Simulation summary

According to HSE06, oxygen interstitial (O_i) in amorphous Ga<sub>2</sub>O<sub>3</sub> (at a site where it rests at charge 0 as a peroxide ion, with O bonded to Ga at 1.93 Å, Ga at 1.95 Å, and O bonded to Ga at 1.93 Å) (remark: a learned potential made the glass; not checked against measurements, and a related check on crystals missed; one site in one model) has a transition level above valence band (0/-2) of 2.42 eV. At the DD-r2SCAN level, P on N's site in wurtzite AlN in P63mc (in its lowest form at each charge) (remark: not checked against measurements) shows a transition level above valence band (+1/0) of 1.44 eV, a pressure coefficient of the transition level's height above the valence band (+1/0) of 7 meV/GPa and a pressure coefficient of the transition level's depth below the conduction band (+1/0) of 37 meV/GPa. According to G0W0 from r2SCAN + r2SCAN+rVV10 relaxation energies, substitutional Cd on the W site (CdW) in 2H-WS<sub>2</sub> (remark: a doubtful quasiparticle; not converged with the cell's size; not checked against measurements) has a transition level above valence band (-1/-2) of 1.18 eV. At the r2SCAN with HSE06 band edges level, Ca on Si's site in β-Si3N4 in P63/m (remark: the host's gap may be too narrow) shows a transition level above valence band (0/-1) of 1.23 eV, a transition level below conduction band (0/-1) of 4.54 eV, a transition level above valence band (-1/-2) of 2.21 eV and a transition level below conduction band (-1/-2) of 3.56 eV. According to DD-r2SCAN, the Si self-interstitial (Si<sub>i</sub>) in zincblende SiGe (an ordered alloy, net spin 1 μB at charge +1 and 0 μB at charge 0) (remark: one charge is never the lowest (negative U)) has a transition level above valence band (+1/0) of 0.14 eV and a transition level below conduction band (+1/0) of 0.96 eV. At the DD-r2SCAN level, As on O's site in alpha-quartz SiO2 in P3221 (in its lowest form at each charge) (remark: not checked against measurements) shows a transition level above valence band (0/-1) of 6.97 eV, a pressure coefficient of the transition level's height above the valence band (0/-1) of 39 meV/GPa and a pressure coefficient of the transition level's depth below the conduction band (0/-1) of 90 meV/GPa. At the dielectric-dependent range-separated hybrid r2SCAN level, substitutional defect Ti_S in an unsupported 1T-SnS<sub>2</sub> sheet one monolayer thick (remark: the same atoms are lower as another defect; such values missed their lab check) shows a transition level above valence band (+1/0) of 2.39 eV, a transition level below conduction band (+1/0) of 1.20 eV, a transition level relative to the vacuum level (+1/0) of -5.64 eV, a transition level above valence band (0/-1) of 2.59 eV, a transition level below conduction band (0/-1) of 0.99 eV and a transition level relative to the vacuum level (0/-1) of -5.43 eV. At the G0W0 from r2SCAN + r2SCAN relaxation energies level, substitutional Sc on the C site (ScC) in 3C-SiC (remark: less sure for a partly filled d or f shell; an unsure finite-size correction; not converged with the cell's size; not checked against measurements) shows a transition level above valence band (+3/+2) of 0.88 eV.